Calculated properties

B2 FeSi, Au_{Fe} center, 1 of 16 replaced by optB88-vdW => DOS near E_F (about ±0.4 eV) 0.664 states/eV per atom, DOS spin polarization near E_F 24.26 %, net spin magnetization integrated over the cell 2.866 Bohr magnetons, highest spin moment of any atom 0.354 Bohr magnetons
In5Ga2As2Sb5 (Cm), Ge substituting for In (site 3 of 5), 1 in 15 by rMS-RPBEl (remark: doubtful: it includes the strain energy of another functional's geometry) => substitutional energy 0.77 eV